Calculated properties

Crystal & Symmetry & Case & Method & Maximum local spin moment [μ_B] \\
\hline
C4H8CuN2O4 & P21/c & at 2 GPa & PBEsol+D3(BJ) & 0.556 \\